DFT results

r2SCAN+rVV10 run on (010) 180° domain wall in orthorhombic Pca21 Hf0.75Zr0.25O2, with the tetragonal pattern kept and the polar layers shifted by half a cell, cations ordered with one Zr in each 12-atom cell (remark: not checked against measurements) finished: polarization jump across the domain wall, O kept within its cation tetrahedron = 108.0 μC/cm2, excess length normal to the domain wall = 8 pm
r2SCAN+rVV10 run on (100) 180° domain wall in orthorhombic Pca21 ZrO2, with the tetragonal pattern kept and the polar layers shifted by half a cell, strained across the polar axis by 0% along a and -1.5% along b (remark: not checked against measurements) finished: polarization jump across the domain wall, O kept within its cation tetrahedron = 113.4 μC/cm2, excess length normal to the domain wall = 9 pm
r2SCAN+rVV10 run on the 180° domain wall on (10-10) in R3c LiTaO3, the X wall, at +3% biaxial strain across the polar axis (remark: not checked against measurements) finished: polarization change across the domain wall = 109.7 μC/cm2, excess length normal to the domain wall = 0 pm, largest Bloch-like polar displacement in the wall = 0.000 Å
r2SCAN run on the 180° domain wall on (100) in polar orthorhombic (Pca21) Hf0.5Zr0.5O2, with the tetragonal pattern reversed and the polar layers shifted by half a cell, cations ordered in planes that alternate along c (remark: not checked against measurements) finished: polarization jump across the domain wall, O kept within its cation tetrahedron = 103.7 μC/cm2
r2SCAN run on wurtzite CuI, 180° domain wall, (21-30) wall plane, an IDB* with a kink every 2½ cells, whose step moves those kinks, at -3% biaxial strain across the polar axis (remark: not checked against measurements) finished: polarization change across the domain wall = 57.2 μC/cm2
r2SCAN+rVV10 run on (010) 180° domain wall in orthorhombic Pca21 HfO2, with the tetragonal pattern reversed and the polar layers shifted by half a cell, at -1% biaxial strain across the polar axis (remark: not checked against measurements) finished: polarization jump across the domain wall, O kept within its cation tetrahedron = 114.3 μC/cm2, excess length normal to the domain wall = 5 pm
r2SCAN+rVV10 run on the 180° domain wall on (100) in polar orthorhombic (Pca21) Zr0.75Hf0.25O2, with the tetragonal pattern kept and the polar layers in register, cations ordered with one Hf in each 12-atom cell (remark: not checked against measurements) finished: polarization jump across the domain wall, O kept within its cation tetrahedron = 107.8 μC/cm2, excess length normal to the domain wall = 2 pm